[HSE06 ΔSCF on r²SCAN geometries] amorphous In-Ga-Zn oxide (In:Ga:Zn = 1:3:2), O atom (of a hydroxyl; neighbours Ga at 1.84 Å (which has 4 O), In at 2.17 Å (6 O); H at 0.997 Å; 1.0 Å from the defect) at interstitial H (charge +1; as a hydroxyl; nearest metals Zn at 2.4 Å, Ga at 2.4 Å, In at 2.7 Å, Zn at 3.1 Å and In at 3.1 Å) (remark: a learned potential made the glass; without the cell's charged background, about 0.2 eV higher per unit of positive charge): ΔEB(O 1s) with respect to the pristine-film O average = 1.24 eV